intermetallic MgPb (R-3m), (11-20) surface plane, 8.9 Å thick film / DFT-PBE / surface energy 0.50 J/m2
Be4SSe3Te6Zn6 (Pm) / PET-MAD-S 1.6 (machine-learned potential) / formation energy -0.64 eV/atom
hafnium nickel arsenide HfNi4As2 (P4_2/mnm), (001) surface plane, 5.6 Å thick film / r2SCAN+rVV10 / density of states within about 0.2 eV of the Fermi level 0.893 states/eV per atom
O4SiTi (C2/m), (100) surface plane, 13.3 Å thick film / DFT-PBEsol / ionization potential 5.82 eV